[revPBE] rutile GeO2 (P42/mnm), (100) surface, 6.7 Å film: theoretical band gap = 2.3 eV [measured: bulk GeO2 (rutile, P42/mnm): optical gap 5.35 eV (direct-allowed transition)]
[DFT (PBE)] rock salt chromium(II) telluride(001) slab, 14.3 Å thick film: mean distance to the closest neighbouring atom = 2.818 angstrom, geometric slab thickness excluding atomic radii = 11.67 angstrom, separation of the closest pair of atoms = 2.797 angstrom
[rev-vdW-DF2] 1T-VTe2 (P-3m1), sheet, 2 layers: N(E) within ~0.2 eV of E_F = 0.685 states/eV per atom, DOS spin polarization near E_F = -8.52 %, largest on-site spin moment = 0.707 μB
[DFT (PBE)] vacancy-ordered double perovskite caesium hexachloromolybdate(IV), (111)-oriented surface, 6.1 Å thick film: E_vac − E_F = 5.0 eV
[DFT (PBE)] Fe2Co (Fmmm), (100) surface, 5.7 Å film: specific surface energy = 2.5 J/m2
[revPBE] Sb4S3Te3(010) slab (C2/m), 6.1 Å thick film (remark: doubtful: it includes the strain energy of another functional's geometry): specific surface energy = 0.4 J/m2
[PBE+D3(BJ)] In3GaTe2Se2 (P3m1), I replacing Te (I_Te) (next to 3 In), 12.5% I doping: theoretical largest eigenvalue gap in the neighborhood of the Fermi level = 0.316 eV, theoretical highest occupied to lowest unoccupied eigenvalue gap = 0.000 eV
[PET-MAD-S 1.6+D3(BJ) (machine-learned potential)] YScAl4N6 (Pm): E_f = -1.5 eV atom⁻¹
[HSE06 hybrid DFT] Mg3ZnO4 (P4/mmm): theoretical lowest direct bandgap = 4.987 eV
[DFT (PBEsol)] Ag3Cu3In2 (Pmm2): E_f = 0.0 eV atom⁻¹
[DFT (PBEsol)] K6MnCl8 (Fm-3m): net spin moment = 0.3 μB/atom
[B3LYP] In2Ga3AlN6 (P3m1): theoretical largest eigenvalue gap in the neighborhood of the Fermi level = 2.154 eV, theoretical highest occupied to lowest unoccupied eigenvalue gap = 2.154 eV
[DFT (PBE)] AlHfN2F(11-20) slab (P-6m2), 10.0 Å thick film: E_vac − E_VBM = 4.3 eV
[DFT (PBEsol)] ZB indium monophosphide: unit-cell parameter a = 5.879 angstrom, D_calc = 4.766 g/cm3, mean distance to the closest neighbouring atom = 2.546 angstrom, average distance from In to its 4 nearest neighbors = 2.546 angstrom [measured: a = 5.869 Å (zincblende, table headed low temperature), density 4787 kg/m³ (cubic -43m)]
[DFT (PBE)] SnSiO4(010) slab (Cmmm), 9.7 Å thick film: theoretical band gap = 1.3 eV
[PBE+D3(BJ)] Sn2SeS3 (P-3m1): mean electronic dielectric constant ε_∞ = 9.059, orientationally averaged refractive index in the long-wavelength limit = 3.010
[RPBE] SnGeSi(100) slab (Ima2), H-passivated thin film, t = 6.2 Å: electron affinity = 3.3 eV
[DFT (PBEsol)] LaYSc2O6(010) slab (Cm), 3.4 Å thick film: electron affinity = 1.9 eV
[DFT (PBEsol)] W2Nb2C3 (I4/mmm), neutral C monovacancy (V_C) (next to 4 Nb and 2 W), 35-site supercell, all Δμ = 0 relative to the elemental phases: formation energy E_f = 0.5 eV
[HSE06@PBE] hafnium(IV) silicate (HfSiO4) (Cmmm), (010)-oriented surface, 9.8 Å thick film: theoretical lowest direct bandgap = 3.022 eV
[PBE+D3] wurtzite zinc monoxide, neutral O monovacancy (V_O), Zn-rich case, periodic cell with 36 atoms: formation energy E_f = 1.1 eV
[HSE06@PBE] Ga2AlSb3(11-20) slab (P3m1), 8.8 Å thick film: theoretical lowest direct bandgap = 1.512 eV
[rev-vdW-DF2] ZnGeCSe (R3m), Br replacing Se (Br_Se), site fraction 1/7 (remark: doubtful: it includes the strain energy of another functional's geometry): energy of substitution = 0.1 eV
[PET-OMat-S+D3(BJ) (machine-learned potential)] Sn2SSe3 (P2/m), P replacing S (P_S), site fraction 1/4 (remark: doubtful: it relaxed to a cell whose proportions differ from the given one's by over 8%): energy of substitution = 1.7 eV
[DFT (PBEsol)] Mn6InGaC2 (Fm-3m), neutral Ga monovacancy (V_Ga), 40-site supercell, all Δμ = 0 relative to the elemental phases: formation energy E_f = 3.1 eV
[DFT (PBE)] copper zinc tin selenide (Cu2ZnSnSe4) (I-42m), Ni replacing Cu (Ni_Cu), site fraction 1/8 (remark: doubtful): total magnetization of the cell = 0.195 μB, largest on-site spin moment = 0.162 μB
[r2SCAN meta-GGA] Pt2Mo-type VNi2, neutral vanadium monovacancy (v_V), Ni-rich case, periodic cell with 27 atoms: formation energy E_f = 2.1 eV
[DFT (PBEsol)] TiGeSi2N4O2 (P1): D_calc = 3.310 g/cm3, mean distance to the closest neighbouring atom = 1.717 angstrom, unit-cell parameter a = 5.079 angstrom, b = 5.427 angstrom, length of lattice vector c = 5.433 angstrom, average distance from Ge to its 4 nearest neighbors = 1.814 angstrom
[DFT (PBE)] MgCu2SnTe4 (I-4), neutral Cu monovacancy (V_Cu) (site 2 of 2), 32-atom supercell: average outward displacement of the defect's nearest neighbors = -0.118 angstrom, maximum host-atom displacement = 0.128 angstrom
[r2SCAN meta-GGA] Cu2O (Pn-3m), (111) surface, 9.8 Å film: electron affinity = 4.1 eV [measured: Cu2O (cuprite, Pn-3m): electron affinity 3.1 eV (300 K, approximate value)]
[r2SCAN meta-GGA] calcium lanthanum sulphide (CaLa2S4) (I-42d), Na replacing Ca (Na_Ca), site fraction 1/4: unit-cell parameter a = 8.660 angstrom, length of lattice vector c = 8.786 angstrom, mean distance between the dopant and its 8 nearest neighbours = 3.070 angstrom, per-atom volume change ΔV/V_0 = -0.089 %
[SevenNet-l3i5 (machine-learned potential)] Ag4Br3Cl (Pm-3m), Li replacing Ag (Li_Ag) (next to 4 Br and 2 Cl), site fraction 1/16: energy of substitution = -2.5 eV